DFT results

Task: estimate the a tunnelling model on r2SCAN (our DFT code, unrelaxed) result for the selenium impurity occupying silicon site 1 in plane 2, surrounded by 4 Si, at an amorphous Ti<sub>0.50</sub>Si<sub>0.50</sub> contact on silicon (sample 1).
Answer: log₁₀(ρ<sub>c</sub> in Ω·cm²) -9.49

Q: What does a tunnelling model on r2SCAN (VASP, relaxed, force limit: 0.01) give for Sn_Si at the a-Ti<sub>0.50</sub>(Si,Ge)0.50/Si<sub>0.5</sub>Ge<sub>0.5</sub> interface (wide sample 1, layer 2, site 1, nearest neighbors: 3 Ge, 1 Si)?
A: The log₁₀(ρ<sub>c</sub> in Ω·cm²) is -8.85.

Task: estimate the a tunnelling model on r2SCAN (VASP, relaxed) result for the phosphorus impurity occupying silicon site 1 in plane 5, surrounded by 4 Si, at an amorphous Ti<sub>0.50</sub>Si<sub>0.50</sub> contact on silicon (sample 17).
Answer: log₁₀(ρ<sub>c</sub> in Ω·cm²) -9.56

Q: What does a tunnelling model on r2SCAN (VASP, relaxed) give for Sb_Si at the a-Ni<sub>0.50</sub>Si<sub>0.50</sub>/Si contact (sample 4, plane 1, site 1, neighbours: 1 Ni, 3 Si)?
A: The log₁₀(ρ<sub>c</sub> in Ω·cm²) is -9.06.

Task: estimate the a tunnelling model on HSE06 with spin–orbit coupling result for an amorphous Ti<sub>0.50</sub>Si<sub>0.50</sub> contact on Si (sample 1) with Al in place of the Si atom at site 7 in the film (adjacent to 6 Ti and 2 Si).
Answer: log₁₀(ρ<sub>c</sub> in Ω·cm²) -8.03

Task: estimate the a tunnelling model on HSE06 with spin–orbit coupling result for interstitial Se in the amorphous film of an a-Hf<sub>0.50</sub>Si<sub>0.50</sub>/Si contact (site 3, 2 Hf and 5 Si neighbors, sample 4).
Answer: log₁₀(ρ<sub>c</sub> in Ω·cm²) -9.26

Q: What does a tunnelling model on r2SCAN (our DFT code, unrelaxed) give for the boron impurity occupying silicon site 1 in plane 3, surrounded by 4 Si, at an amorphous Ti<sub>0.50</sub>Si<sub>0.50</sub> contact on silicon (sample 22)?
A: The log₁₀(ρ<sub>c</sub> in Ω·cm²) is -9.42.

Q: What does a tunnelling model on HSE06 with spin–orbit coupling give for Sn_Si at the a-Ti<sub>0.50</sub>Si<sub>0.50</sub>/Si contact (sample 9, plane 2, site 4, neighbours: 2 Ti, 4 Si)?
A: The log₁₀(ρ<sub>c</sub> in Ω·cm²) is -9.10.